Relaxed structures from a DFT study of Co at the coincidence interface of Mo(110) with two sheets of graphene

They can include metastable forms and reference structures, such as a clean host or a free molecule. Learned potentials proposed many of the starting structures, and made any amorphous part.

A slab (C88Mo96), relaxed in r2SCAN+rVV10 with the first 60 atoms held:
184
Lattice="1.8149 10.2666 0 -9.9819 5.1333 0 0 0 30.06" pbc="T T F"
C -5.473 10.73 9.573
C -4.086 11.024 9.614
C -4.894 8.398 9.722
C -5.863 9.403 9.737
C -6.438 11.729 9.739
C -3.52 8.694 9.757
C -3.122 10.023 9.778
C -3.699 12.345 9.825
C -6.036 13.057 9.795
C -4.665 13.352 9.801
C -5.284 7.086 10
C -2.564 7.698 10.038
C -6.088 4.4 10.061
C -4.325 6.07 10.112
C -2.96 6.374 10.145
C -7.204 9.109 10.107
C -1.772 10.313 10.148
C -7.791 11.437 10.077
C -6.99 14.052 10.092
C -4.173 2.376 10.19
C -4.732 4.732 10.185
C -8.411 5.111 10.191
C -7.046 5.419 10.156
C -6.639 6.76 10.165
C 1.209 7.289 10.248
C -1.184 7.99 10.241
C -8.188 10.099 10.226
C -3.769 3.719 10.337
C -2.386 4.034 10.342
C 0.403 4.657 10.347
C -1.989 5.363 10.343
C -0.193 6.996 10.321
C -8.987 7.451 10.337
C -7.604 7.77 10.289
C -0.783 9.33 10.274
C -1.373 11.651 10.318
C -8.371 13.76 10.276
C -1.795 1.696 10.385
C 0.005 3.324 10.447
C -0.593 5.658 10.414
C -9.383 6.122 10.379
C 0.618 9.624 10.358
C -0.797 0.695 10.466
C -1.396 3.029 10.454
Mo -7.962 4.524 12.526
Mo -5.227 4.489 12.514
Mo -3.43 7.044 12.519
Mo -6.158 7.075 12.505
Mo -7.042 9.609 12.515
Mo -7.939 12.18 12.54
Mo -2.529 12.222 12.537
Mo -1.604 1.899 12.626
Mo -2.489 4.467 12.597
Mo 0.206 4.518 12.61
Mo -8.897 7.095 12.6
Mo -0.707 7.073 12.592
Mo -4.327 9.641 12.594
Mo -1.64 9.649 12.56
Mo 1.114 9.608 12.603
Mo -5.235 12.199 12.588
C -4.589 9.659 6.504
C -4.185 10.99 6.491
C -6.541 11.689 6.539
C -5.166 11.997 6.515
C -3.609 8.653 6.58
C -2.236 8.96 6.616
C -5.963 9.353 6.581
C -1.834 10.29 6.644
C -6.943 10.359 6.595
C -2.812 11.297 6.597
C -7.518 12.695 6.631
C -4.764 13.323 6.638
C -4.228 2.355 6.738
C -5.208 3.36 6.74
C -7.558 4.06 6.735
C -4.01 7.328 6.705
C 1.092 7.254 6.699
C -6.362 8.029 6.732
C -1.259 7.955 6.707
C 0.114 8.261 6.72
C -7.116 14.022 6.719
C -4.807 4.687 6.841
C -7.157 5.386 6.845
C -5.784 5.695 6.835
C 0.691 5.927 6.779
C -3.034 6.324 6.816
C -1.66 6.628 6.802
C -5.383 7.023 6.763
C 0.515 9.589 6.774
C -8.31 10.055 6.761
C -0.465 10.595 6.783
C -8.093 15.026 6.827
C -1.879 1.654 6.908
C -2.86 2.659 6.893
C -3.435 4.996 6.894
C -0.681 5.624 6.877
C -9.507 6.086 6.936
C -8.133 6.393 6.917
C -7.73 7.724 6.872
C -8.71 8.73 6.898
C -0.505 1.959 6.986
C -0.101 3.29 6.993
C -2.458 3.989 6.955
C -1.082 4.296 6.974
Mo -6.164 3.215 14.708
Mo -3.447 3.212 14.74
Mo -7.05 5.778 14.701
Mo -4.333 5.789 14.698
Mo -2.513 8.336 14.732
Mo 0.204 8.344 14.741
Mo -7.935 8.356 14.732
Mo -5.224 8.352 14.702
Mo -8.848 10.924 14.735
Mo -6.142 10.929 14.714
Mo -3.435 10.903 14.725
Mo -0.723 10.903 14.747
Mo -7.059 13.487 14.734
Mo -0.7 3.216 14.78
Mo -9.772 5.779 14.768
Mo -1.611 5.782 14.761
Mo -1.616 1.932 16.973
Mo -7.956 4.495 16.957
Mo -5.245 4.502 16.955
Mo -2.526 4.503 16.963
Mo 0.214 4.497 16.97
Mo -8.859 7.061 16.963
Mo -6.141 7.063 16.954
Mo -3.431 7.068 16.955
Mo -0.698 7.061 16.969
Mo -7.047 9.631 16.96
Mo -4.335 9.632 16.953
Mo -1.614 9.628 16.967
Mo 1.109 9.633 16.971
Mo -7.957 12.2 16.964
Mo -5.238 12.198 16.955
Mo -2.525 12.2 16.964
Mo -6.149 3.218 19.192
Mo -3.429 3.216 19.193
Mo -0.702 3.215 19.19
Mo -9.775 5.781 19.191
Mo -7.053 5.782 19.192
Mo -4.333 5.782 19.192
Mo -1.61 5.781 19.19
Mo -7.957 8.348 19.193
Mo -5.238 8.346 19.191
Mo -2.519 8.349 19.189
Mo 0.205 8.348 19.197
Mo -8.865 10.914 19.197
Mo -6.144 10.914 19.191
Mo -3.428 10.916 19.191
Mo -0.706 10.915 19.198
Mo -7.052 13.481 19.19
Mo -1.609 1.931 21.426
Mo -7.961 4.5 21.426
Mo -5.24 4.498 21.426
Mo -2.517 4.497 21.427
Mo 0.206 4.499 21.426
Mo -8.869 7.066 21.427
Mo -6.145 7.065 21.426
Mo -3.425 7.063 21.426
Mo -0.703 7.066 21.428
Mo -7.053 9.629 21.426
Mo -4.331 9.631 21.425
Mo -1.61 9.633 21.427
Mo 1.114 9.631 21.428
Mo -7.961 12.197 21.427
Mo -5.24 12.199 21.425
Mo -2.519 12.2 21.426
Mo -6.148 3.216 23.557
Mo -3.425 3.216 23.554
Mo -0.702 3.215 23.555
Mo -9.777 5.782 23.555
Mo -7.055 5.78 23.556
Mo -4.331 5.783 23.556
Mo -1.609 5.781 23.555
Mo -7.961 8.347 23.554
Mo -5.238 8.348 23.556
Mo -2.518 8.349 23.556
Mo 0.206 8.348 23.555
Mo -8.868 10.914 23.554
Mo -6.145 10.914 23.555
Mo -3.426 10.916 23.555
Mo -0.703 10.916 23.554
Mo -7.053 13.481 23.556

A slab (C88CoMo96, net moment 2.7 μB), relaxed in r2SCAN+rVV10 with the first 60 atoms held:
185
Lattice="1.8149 10.2666 0 -9.9819 5.1333 0 0 0 30.06" pbc="T T F"
C -5.473 10.73 9.573
C -4.086 11.024 9.614
C -4.894 8.398 9.722
C -5.863 9.403 9.737
C -6.438 11.729 9.739
C -3.52 8.694 9.757
C -3.122 10.023 9.778
C -3.699 12.345 9.825
C -6.036 13.057 9.795
C -4.665 13.352 9.801
C -5.284 7.086 10
C -2.564 7.698 10.038
C -6.088 4.4 10.061
C -4.325 6.07 10.112
C -2.96 6.374 10.145
C -7.204 9.109 10.107
C -1.772 10.313 10.148
C -7.791 11.437 10.077
C -6.99 14.052 10.092
C -4.173 2.376 10.19
C -4.732 4.732 10.185
C -8.411 5.111 10.191
C -7.046 5.419 10.156
C -6.639 6.76 10.165
C 1.209 7.289 10.248
C -1.184 7.99 10.241
C -8.188 10.099 10.226
C -3.769 3.719 10.337
C -2.386 4.034 10.342
C 0.403 4.657 10.347
C -1.989 5.363 10.343
C -0.193 6.996 10.321
C -8.987 7.451 10.337
C -7.604 7.77 10.289
C -0.783 9.33 10.274
C -1.373 11.651 10.318
C -8.371 13.76 10.276
C -1.795 1.696 10.385
C 0.005 3.324 10.447
C -0.593 5.658 10.414
C -9.383 6.122 10.379
C 0.618 9.624 10.358
C -0.797 0.695 10.466
C -1.396 3.029 10.454
Mo -7.962 4.524 12.526
Mo -5.227 4.489 12.514
Mo -3.43 7.044 12.519
Mo -6.158 7.075 12.505
Mo -7.042 9.609 12.515
Mo -7.939 12.18 12.54
Mo -2.529 12.222 12.537
Mo -1.604 1.899 12.626
Mo -2.489 4.467 12.597
Mo 0.206 4.518 12.61
Mo -8.897 7.095 12.6
Mo -0.707 7.073 12.592
Mo -4.327 9.641 12.594
Mo -1.64 9.649 12.56
Mo 1.114 9.608 12.603
Mo -5.235 12.199 12.588
Co -6.124 13.164 4.885
C -4.568 9.673 6.485
C -4.157 10.999 6.476
C -6.525 11.695 6.542
C -5.142 12.009 6.512
C -3.589 8.668 6.564
C -2.217 8.977 6.602
C -5.945 9.365 6.566
C -1.813 10.307 6.639
C -6.928 10.363 6.584
C -2.791 11.312 6.595
C -7.506 12.71 6.632
C -3.989 7.343 6.697
C 1.101 7.269 6.686
C -6.343 8.043 6.726
C -1.241 7.972 6.692
C 0.13 8.278 6.708
C -4.734 13.341 6.668
C -7.103 14.045 6.744
C -4.205 2.371 6.754
C -5.176 3.378 6.766
C -7.536 4.081 6.762
C -5.763 5.713 6.848
C 0.707 5.942 6.767
C -3.013 6.342 6.814
C -1.641 6.645 6.791
C -5.362 7.04 6.762
C 0.532 9.609 6.779
C -8.293 10.067 6.753
C -0.446 10.613 6.79
C -8.083 15.05 6.848
C -1.86 1.67 6.925
C -2.839 2.676 6.912
C -4.783 4.705 6.862
C -3.413 5.013 6.907
C -7.133 5.412 6.868
C -0.662 5.64 6.871
C -8.113 6.411 6.935
C -7.71 7.741 6.878
C -8.692 8.745 6.9
C -0.487 1.976 7.006
C -0.083 3.308 7.005
C -2.437 4.006 6.972
C -1.063 4.312 6.982
C -9.49 6.105 6.96
Mo -6.164 3.215 14.708
Mo -3.447 3.212 14.74
Mo -7.05 5.778 14.701
Mo -4.333 5.789 14.698
Mo -2.513 8.336 14.732
Mo 0.204 8.344 14.741
Mo -7.935 8.355 14.732
Mo -5.224 8.352 14.702
Mo -8.848 10.924 14.735
Mo -6.142 10.929 14.714
Mo -3.435 10.903 14.725
Mo -0.723 10.903 14.747
Mo -7.06 13.487 14.734
Mo -0.7 3.216 14.78
Mo -9.772 5.779 14.768
Mo -1.611 5.782 14.761
Mo -1.616 1.932 16.973
Mo -7.956 4.495 16.957
Mo -5.245 4.502 16.955
Mo -2.526 4.503 16.963
Mo 0.214 4.497 16.97
Mo -8.859 7.061 16.963
Mo -6.141 7.063 16.954
Mo -3.431 7.068 16.955
Mo -0.698 7.061 16.969
Mo -7.048 9.631 16.96
Mo -4.335 9.632 16.953
Mo -1.614 9.628 16.967
Mo 1.109 9.633 16.971
Mo -7.957 12.2 16.964
Mo -5.238 12.198 16.955
Mo -2.525 12.2 16.964
Mo -6.149 3.217 19.192
Mo -3.429 3.216 19.193
Mo -0.702 3.215 19.19
Mo -9.775 5.781 19.191
Mo -7.053 5.782 19.192
Mo -4.333 5.781 19.192
Mo -1.611 5.781 19.19
Mo -7.957 8.348 19.193
Mo -5.238 8.346 19.191
Mo -2.519 8.348 19.189
Mo 0.205 8.348 19.197
Mo -8.866 10.914 19.197
Mo -6.144 10.914 19.19
Mo -3.428 10.915 19.191
Mo -0.706 10.915 19.198
Mo -7.053 13.481 19.19
Mo -1.61 1.931 21.426
Mo -7.961 4.5 21.426
Mo -5.241 4.498 21.426
Mo -2.518 4.497 21.427
Mo 0.205 4.499 21.426
Mo -8.869 7.066 21.427
Mo -6.146 7.065 21.426
Mo -3.425 7.063 21.426
Mo -0.703 7.066 21.428
Mo -7.053 9.629 21.426
Mo -4.332 9.631 21.425
Mo -1.61 9.632 21.427
Mo 1.113 9.63 21.428
Mo -7.961 12.197 21.427
Mo -5.24 12.199 21.425
Mo -2.519 12.2 21.426
Mo -6.148 3.216 23.557
Mo -3.425 3.216 23.554
Mo -0.702 3.215 23.555
Mo -9.777 5.782 23.555
Mo -7.055 5.78 23.556
Mo -4.331 5.783 23.556
Mo -1.61 5.781 23.555
Mo -7.961 8.347 23.554
Mo -5.239 8.348 23.556
Mo -2.519 8.349 23.556
Mo 0.205 8.348 23.555
Mo -8.869 10.913 23.554
Mo -6.145 10.914 23.555
Mo -3.426 10.915 23.555
Mo -0.703 10.916 23.554
Mo -7.053 13.48 23.556

A slab (C88Mo96), relaxed in r2SCAN+rVV10 with the first 60 atoms held:
184
Lattice="1.8149 10.2666 0 -9.9819 5.1333 0 0 0 30.06" pbc="T T F"
C -5.473 10.73 9.573
C -4.086 11.024 9.614
C -4.894 8.398 9.722
C -5.863 9.403 9.737
C -6.438 11.729 9.739
C -3.52 8.694 9.757
C -3.122 10.023 9.778
C -3.699 12.345 9.825
C -6.036 13.057 9.795
C -4.665 13.352 9.801
C -5.284 7.086 10
C -2.564 7.698 10.038
C -6.088 4.4 10.061
C -4.325 6.07 10.112
C -2.96 6.374 10.145
C -7.204 9.109 10.107
C -1.772 10.313 10.148
C -7.791 11.437 10.077
C -6.99 14.052 10.092
C -4.173 2.376 10.19
C -4.732 4.732 10.185
C -8.411 5.111 10.191
C -7.046 5.419 10.156
C -6.639 6.76 10.165
C 1.209 7.289 10.248
C -1.184 7.99 10.241
C -8.188 10.099 10.226
C -3.769 3.719 10.337
C -2.386 4.034 10.342
C 0.403 4.657 10.347
C -1.989 5.363 10.343
C -0.193 6.996 10.321
C -8.987 7.451 10.337
C -7.604 7.77 10.289
C -0.783 9.33 10.274
C -1.373 11.651 10.318
C -8.371 13.76 10.276
C -1.795 1.696 10.385
C 0.005 3.324 10.447
C -0.593 5.658 10.414
C -9.383 6.122 10.379
C 0.618 9.624 10.358
C -0.797 0.695 10.466
C -1.396 3.029 10.454
Mo -7.962 4.524 12.526
Mo -5.227 4.489 12.514
Mo -3.43 7.044 12.519
Mo -6.158 7.075 12.505
Mo -7.042 9.609 12.515
Mo -7.939 12.18 12.54
Mo -2.529 12.222 12.537
Mo -1.604 1.899 12.626
Mo -2.489 4.467 12.597
Mo 0.206 4.518 12.61
Mo -8.897 7.095 12.6
Mo -0.707 7.073 12.592
Mo -4.327 9.641 12.594
Mo -1.64 9.649 12.56
Mo 1.114 9.608 12.603
Mo -5.235 12.199 12.588
C -4.678 9.758 6.495
C -4.274 11.089 6.489
C -6.63 11.788 6.548
C -5.255 12.096 6.523
C -3.699 8.752 6.565
C -2.325 9.06 6.603
C -6.053 9.451 6.576
C -1.923 10.389 6.639
C -7.033 10.457 6.597
C -2.901 11.396 6.595
C -7.607 12.794 6.644
C -4.854 13.422 6.649
C -4.317 2.453 6.738
C -5.297 3.459 6.743
C -4.099 7.426 6.688
C 1.003 7.353 6.702
C -6.451 8.127 6.727
C -1.348 8.054 6.694
C 0.025 8.361 6.719
C -7.205 14.121 6.737
C -7.647 4.159 6.751
C -4.896 4.786 6.838
C -5.873 5.794 6.833
C 0.602 6.026 6.774
C -3.123 6.423 6.799
C -1.749 6.727 6.785
C -5.472 7.122 6.753
C 0.426 9.688 6.782
C -8.4 10.153 6.759
C -0.554 10.694 6.786
C -8.183 15.125 6.843
C -1.969 1.753 6.912
C -2.95 2.758 6.893
C -2.547 4.088 6.949
C -3.524 5.095 6.883
C -7.245 5.485 6.855
C -0.77 5.722 6.866
C -9.596 6.185 6.949
C -8.222 6.492 6.926
C -7.819 7.822 6.873
C -8.799 8.828 6.896
C -0.595 2.058 6.992
C -0.191 3.389 6.992
C -1.172 4.395 6.966
Mo -6.164 3.215 14.707
Mo -3.447 3.212 14.74
Mo -7.05 5.778 14.701
Mo -4.333 5.789 14.698
Mo -2.513 8.336 14.732
Mo 0.204 8.344 14.741
Mo -7.935 8.356 14.732
Mo -5.224 8.352 14.702
Mo -8.848 10.924 14.735
Mo -6.142 10.929 14.714
Mo -3.435 10.903 14.724
Mo -0.724 10.903 14.747
Mo -7.06 13.487 14.734
Mo -0.7 3.216 14.78
Mo -9.772 5.779 14.768
Mo -1.611 5.782 14.76
Mo -1.616 1.932 16.972
Mo -7.956 4.495 16.957
Mo -5.246 4.502 16.955
Mo -2.527 4.503 16.962
Mo 0.213 4.497 16.969
Mo -8.859 7.061 16.963
Mo -6.142 7.063 16.954
Mo -3.431 7.068 16.955
Mo -0.698 7.061 16.969
Mo -7.048 9.631 16.96
Mo -4.335 9.632 16.952
Mo -1.615 9.628 16.966
Mo 1.109 9.633 16.97
Mo -7.958 12.2 16.964
Mo -5.238 12.198 16.954
Mo -2.525 12.2 16.964
Mo -6.149 3.217 19.192
Mo -3.429 3.216 19.193
Mo -0.702 3.215 19.189
Mo -9.776 5.781 19.191
Mo -7.054 5.782 19.191
Mo -4.333 5.781 19.191
Mo -1.611 5.781 19.19
Mo -7.958 8.348 19.192
Mo -5.238 8.346 19.19
Mo -2.52 8.348 19.189
Mo 0.205 8.348 19.196
Mo -8.866 10.914 19.196
Mo -6.144 10.914 19.19
Mo -3.428 10.916 19.191
Mo -0.706 10.915 19.197
Mo -7.053 13.481 19.189
Mo -1.61 1.931 21.426
Mo -7.962 4.5 21.426
Mo -5.241 4.498 21.425
Mo -2.518 4.497 21.426
Mo 0.205 4.499 21.425
Mo -8.869 7.066 21.426
Mo -6.146 7.064 21.425
Mo -3.425 7.063 21.425
Mo -0.703 7.065 21.427
Mo -7.053 9.629 21.425
Mo -4.332 9.631 21.424
Mo -1.611 9.632 21.427
Mo 1.113 9.63 21.427
Mo -7.961 12.197 21.427
Mo -5.241 12.199 21.424
Mo -2.519 12.2 21.426
Mo -6.148 3.215 23.556
Mo -3.425 3.216 23.554
Mo -0.703 3.215 23.555
Mo -9.778 5.782 23.554
Mo -7.056 5.78 23.555
Mo -4.332 5.783 23.555
Mo -1.61 5.781 23.554
Mo -7.962 8.347 23.553
Mo -5.239 8.347 23.555
Mo -2.519 8.349 23.555
Mo 0.205 8.348 23.554
Mo -8.869 10.913 23.553
Mo -6.146 10.914 23.554
Mo -3.427 10.915 23.554
Mo -0.704 10.916 23.553
Mo -7.053 13.48 23.555

A slab (C88CoMo96, net moment 2.7 μB), relaxed in r2SCAN+rVV10 with the first 60 atoms held:
185
Lattice="1.8149 10.2666 0 -9.9819 5.1333 0 0 0 30.06" pbc="T T F"
C -5.473 10.73 9.573
C -4.086 11.024 9.614
C -4.894 8.398 9.722
C -5.863 9.403 9.737
C -6.438 11.729 9.739
C -3.52 8.694 9.757
C -3.122 10.023 9.778
C -3.699 12.345 9.825
C -6.036 13.057 9.795
C -4.665 13.352 9.801
C -5.284 7.086 10
C -2.564 7.698 10.038
C -6.088 4.4 10.061
C -4.325 6.07 10.112
C -2.96 6.374 10.145
C -7.204 9.109 10.107
C -1.772 10.313 10.148
C -7.791 11.437 10.077
C -6.99 14.052 10.092
C -4.173 2.376 10.19
C -4.732 4.732 10.185
C -8.411 5.111 10.191
C -7.046 5.419 10.156
C -6.639 6.76 10.165
C 1.209 7.289 10.248
C -1.184 7.99 10.241
C -8.188 10.099 10.226
C -3.769 3.719 10.337
C -2.386 4.034 10.342
C 0.403 4.657 10.347
C -1.989 5.363 10.343
C -0.193 6.996 10.321
C -8.987 7.451 10.337
C -7.604 7.77 10.289
C -0.783 9.33 10.274
C -1.373 11.651 10.318
C -8.371 13.76 10.276
C -1.795 1.696 10.385
C 0.005 3.324 10.447
C -0.593 5.658 10.414
C -9.383 6.122 10.379
C 0.618 9.624 10.358
C -0.797 0.695 10.466
C -1.396 3.029 10.454
Mo -7.962 4.524 12.526
Mo -5.227 4.489 12.514
Mo -3.43 7.044 12.519
Mo -6.158 7.075 12.505
Mo -7.042 9.609 12.515
Mo -7.939 12.18 12.54
Mo -2.529 12.222 12.537
Mo -1.604 1.899 12.626
Mo -2.489 4.467 12.597
Mo 0.206 4.518 12.61
Mo -8.897 7.095 12.6
Mo -0.707 7.073 12.592
Mo -4.327 9.641 12.594
Mo -1.64 9.649 12.56
Mo 1.114 9.608 12.603
Mo -5.235 12.199 12.588
Co 0.193 4.527 5.136
C -4.589 9.7 6.492
C -4.186 11.033 6.484
C -6.54 11.733 6.53
C -5.166 12.04 6.513
C -3.61 8.695 6.568
C -2.238 9.004 6.604
C -5.962 9.394 6.57
C -1.836 10.334 6.641
C -6.934 10.402 6.577
C -2.814 11.339 6.599
C -7.517 12.741 6.627
C -4.766 13.366 6.647
C -7.558 4.102 6.748
C 1.094 7.309 6.69
C -4.012 7.37 6.698
C -1.262 8 6.693
C -6.36 8.068 6.734
C 0.114 8.308 6.712
C -8.305 10.098 6.745
C -7.115 14.066 6.726
C -4.232 2.396 6.753
C -5.211 3.402 6.756
C -5.786 5.737 6.848
C 0.693 5.98 6.774
C -3.037 6.368 6.814
C -1.669 6.678 6.791
C -5.383 7.064 6.766
C 0.514 9.635 6.777
C -0.468 10.638 6.79
C -8.095 15.068 6.838
C -1.883 1.694 6.928
C -2.867 2.7 6.917
C -4.811 4.729 6.856
C -3.441 5.038 6.909
C -7.156 5.427 6.864
C -0.687 5.671 6.871
C -8.132 6.433 6.94
C -7.722 7.758 6.888
C -8.703 8.765 6.913
C -0.511 1.991 7.01
C -0.104 3.327 7.009
C -2.472 4.029 6.979
C -1.095 4.337 6.994
C -9.509 6.127 6.959
Mo -6.164 3.215 14.708
Mo -3.447 3.212 14.74
Mo -7.05 5.778 14.701
Mo -4.333 5.789 14.698
Mo -2.513 8.336 14.732
Mo 0.204 8.344 14.741
Mo -7.935 8.356 14.732
Mo -5.224 8.352 14.702
Mo -8.848 10.924 14.735
Mo -6.143 10.929 14.714
Mo -3.435 10.903 14.724
Mo -0.724 10.903 14.747
Mo -7.06 13.487 14.734
Mo -0.7 3.216 14.78
Mo -9.772 5.779 14.768
Mo -1.611 5.782 14.76
Mo -1.616 1.932 16.973
Mo -7.956 4.495 16.957
Mo -5.246 4.502 16.955
Mo -2.527 4.503 16.963
Mo 0.214 4.497 16.97
Mo -8.859 7.061 16.963
Mo -6.141 7.063 16.954
Mo -3.431 7.068 16.955
Mo -0.698 7.061 16.969
Mo -7.048 9.631 16.96
Mo -4.335 9.632 16.953
Mo -1.615 9.628 16.967
Mo 1.109 9.633 16.971
Mo -7.958 12.2 16.964
Mo -5.238 12.198 16.955
Mo -2.525 12.2 16.964
Mo -6.149 3.217 19.192
Mo -3.429 3.216 19.193
Mo -0.702 3.215 19.19
Mo -9.775 5.781 19.191
Mo -7.053 5.782 19.192
Mo -4.333 5.781 19.191
Mo -1.611 5.781 19.19
Mo -7.957 8.348 19.193
Mo -5.238 8.346 19.191
Mo -2.519 8.349 19.189
Mo 0.205 8.348 19.197
Mo -8.866 10.914 19.197
Mo -6.144 10.914 19.19
Mo -3.428 10.916 19.191
Mo -0.706 10.915 19.198
Mo -7.053 13.481 19.19
Mo -1.61 1.931 21.426
Mo -7.962 4.5 21.426
Mo -5.241 4.498 21.426
Mo -2.518 4.497 21.427
Mo 0.205 4.499 21.426
Mo -8.869 7.066 21.427
Mo -6.146 7.065 21.425
Mo -3.425 7.063 21.426
Mo -0.703 7.066 21.428
Mo -7.053 9.629 21.426
Mo -4.332 9.631 21.425
Mo -1.611 9.632 21.427
Mo 1.113 9.63 21.428
Mo -7.961 12.197 21.427
Mo -5.24 12.199 21.425
Mo -2.519 12.2 21.426
Mo -6.148 3.216 23.557
Mo -3.425 3.216 23.554
Mo -0.702 3.215 23.555
Mo -9.777 5.782 23.555
Mo -7.055 5.78 23.556
Mo -4.331 5.783 23.555
Mo -1.61 5.781 23.555
Mo -7.961 8.347 23.554
Mo -5.239 8.348 23.556
Mo -2.519 8.349 23.556
Mo 0.205 8.348 23.555
Mo -8.869 10.913 23.554
Mo -6.145 10.914 23.555
Mo -3.426 10.915 23.555
Mo -0.703 10.916 23.554
Mo -7.053 13.48 23.556

A slab (C88Mo96), relaxed in r2SCAN+rVV10 with the first 60 atoms held:
184
Lattice="1.8149 10.2666 0 -9.9819 5.1333 0 0 0 30.06" pbc="T T F"
C -5.473 10.73 9.573
C -4.086 11.024 9.614
C -4.894 8.398 9.722
C -5.863 9.403 9.737
C -6.438 11.729 9.739
C -3.52 8.694 9.757
C -3.122 10.023 9.778
C -3.699 12.345 9.825
C -6.036 13.057 9.795
C -4.665 13.352 9.801
C -5.284 7.086 10
C -2.564 7.698 10.038
C -6.088 4.4 10.061
C -4.325 6.07 10.112
C -2.96 6.374 10.145
C -7.204 9.109 10.107
C -1.772 10.313 10.148
C -7.791 11.437 10.077
C -6.99 14.052 10.092
C -4.173 2.376 10.19
C -4.732 4.732 10.185
C -8.411 5.111 10.191
C -7.046 5.419 10.156
C -6.639 6.76 10.165
C 1.209 7.289 10.248
C -1.184 7.99 10.241
C -8.188 10.099 10.226
C -3.769 3.719 10.337
C -2.386 4.034 10.342
C 0.403 4.657 10.347
C -1.989 5.363 10.343
C -0.193 6.996 10.321
C -8.987 7.451 10.337
C -7.604 7.77 10.289
C -0.783 9.33 10.274
C -1.373 11.651 10.318
C -8.371 13.76 10.276
C -1.795 1.696 10.385
C 0.005 3.324 10.447
C -0.593 5.658 10.414
C -9.383 6.122 10.379
C 0.618 9.624 10.358
C -0.797 0.695 10.466
C -1.396 3.029 10.454
Mo -7.962 4.524 12.526
Mo -5.227 4.489 12.514
Mo -3.43 7.044 12.519
Mo -6.158 7.075 12.505
Mo -7.042 9.609 12.515
Mo -7.939 12.18 12.54
Mo -2.529 12.222 12.537
Mo -1.604 1.899 12.626
Mo -2.489 4.467 12.597
Mo 0.206 4.518 12.61
Mo -8.897 7.095 12.6
Mo -0.707 7.073 12.592
Mo -4.327 9.641 12.594
Mo -1.64 9.649 12.56
Mo 1.114 9.608 12.603
Mo -5.235 12.199 12.588
C -4.734 9.912 6.491
C -4.33 11.244 6.497
C -5.311 12.25 6.538
C -3.755 8.906 6.554
C -2.381 9.214 6.602
C -6.109 9.605 6.567
C -1.979 10.544 6.647
C -7.088 10.612 6.596
C -2.958 11.55 6.605
C -6.686 11.942 6.562
C -4.374 2.607 6.746
C -5.353 3.613 6.749
C -5.528 7.275 6.733
C 0.947 7.508 6.712
C -4.156 7.58 6.667
C -1.404 8.208 6.692
C -6.508 8.281 6.71
C -0.031 8.515 6.729
C -7.662 12.948 6.662
C -4.91 13.575 6.664
C -7.703 4.312 6.766
C -4.952 4.941 6.829
C -5.929 5.949 6.821
C 0.546 6.18 6.771
C -3.179 6.577 6.777
C -1.805 6.881 6.771
C 0.37 9.842 6.797
C -8.456 10.307 6.753
C -0.611 10.848 6.798
C -7.261 14.274 6.757
C -2.025 1.907 6.918
C -3.005 2.912 6.893
C -2.603 4.242 6.937
C -3.58 5.249 6.867
C -7.301 5.64 6.855
C -0.827 5.876 6.853
C -8.278 6.647 6.922
C -7.876 7.976 6.86
C -8.856 8.982 6.884
C 1.743 10.145 6.859
C -0.651 2.212 6.992
C -0.247 3.543 6.981
C -1.228 4.549 6.952
C -9.652 6.339 6.954
Mo -6.164 3.215 14.708
Mo -3.447 3.212 14.739
Mo -7.05 5.778 14.7
Mo -4.333 5.79 14.697
Mo -2.513 8.336 14.732
Mo 0.204 8.344 14.74
Mo -7.935 8.356 14.732
Mo -5.224 8.353 14.702
Mo -8.848 10.924 14.735
Mo -6.142 10.929 14.714
Mo -3.435 10.903 14.724
Mo -0.723 10.903 14.747
Mo -7.059 13.487 14.734
Mo -0.7 3.216 14.78
Mo -9.772 5.779 14.768
Mo -1.611 5.782 14.76
Mo -1.616 1.932 16.972
Mo -7.956 4.495 16.957
Mo -5.246 4.502 16.955
Mo -2.527 4.503 16.962
Mo 0.214 4.498 16.969
Mo -8.859 7.061 16.963
Mo -6.142 7.063 16.954
Mo -3.431 7.069 16.955
Mo -0.698 7.061 16.969
Mo -7.048 9.631 16.96
Mo -4.335 9.632 16.952
Mo -1.615 9.628 16.966
Mo 1.109 9.633 16.97
Mo -7.958 12.2 16.964
Mo -5.238 12.198 16.954
Mo -2.525 12.2 16.964
Mo -6.149 3.217 19.191
Mo -3.429 3.216 19.193
Mo -0.702 3.215 19.189
Mo -9.776 5.781 19.191
Mo -7.054 5.782 19.191
Mo -4.333 5.781 19.191
Mo -1.611 5.781 19.19
Mo -7.958 8.348 19.192
Mo -5.238 8.346 19.19
Mo -2.52 8.349 19.189
Mo 0.205 8.348 19.196
Mo -8.866 10.914 19.196
Mo -6.144 10.914 19.19
Mo -3.428 10.916 19.191
Mo -0.706 10.915 19.197
Mo -7.053 13.481 19.189
Mo -1.61 1.931 21.425
Mo -7.962 4.5 21.426
Mo -5.241 4.498 21.425
Mo -2.518 4.497 21.426
Mo 0.205 4.499 21.425
Mo -8.869 7.066 21.426
Mo -6.146 7.065 21.425
Mo -3.425 7.063 21.425
Mo -0.703 7.066 21.427
Mo -7.053 9.629 21.425
Mo -4.332 9.631 21.424
Mo -1.611 9.632 21.427
Mo 1.113 9.63 21.427
Mo -7.961 12.197 21.427
Mo -5.241 12.199 21.424
Mo -2.519 12.2 21.426
Mo -6.148 3.216 23.556
Mo -3.425 3.216 23.553
Mo -0.703 3.215 23.554
Mo -9.778 5.782 23.554
Mo -7.056 5.78 23.555
Mo -4.332 5.783 23.555
Mo -1.61 5.781 23.554
Mo -7.962 8.347 23.553
Mo -5.239 8.348 23.555
Mo -2.519 8.349 23.555
Mo 0.205 8.348 23.554
Mo -8.869 10.913 23.553
Mo -6.146 10.914 23.554
Mo -3.427 10.915 23.554
Mo -0.704 10.916 23.553
Mo -7.053 13.48 23.555
